First-principles data

With HSE06, we obtain for a Ta interstitial (Ta$_{i}$) in alpha-aluminum oxide [R$\bar{3}$c, #167] (charge 0, spin 1/2, about C1 symmetry, nucleus: Al with 6 O at 1.83 to 2.05 Å, 2.96 Å from the atom with the most spin) an aluminum-27 nuclear quadrupole coupling eQV_zz/h of -5.62 MHz, an asymmetry parameter of the electric-field-gradient (EFG) tensor of 0.46, a spin-up minus spin-down electron count in the atom's Voronoi cell of 0.005 electrons, a s-orbital spin population in the atom's PAW sphere of 0.002 electrons and an integrated d spin density inside the atomic PAW sphere of 0.001 electrons.
Calculations on Ga on Al's site next to Li on Al's site in wurtzite AlN [P63mc] (charge 0, spin 1, about Cs symmetry, nucleus: Al with 4 N at 1.86 to 1.89 Å, 1.89 Å from the atom with the most spin, mean of 2 alike) with HSE06 (remark: the sign means little, as η is near 1) yield an aluminum-27 nuclear quadrupole coupling eQV_zz/h of 3.88 MHz and an asymmetry parameter of the electric-field-gradient (EFG) tensor of 0.99.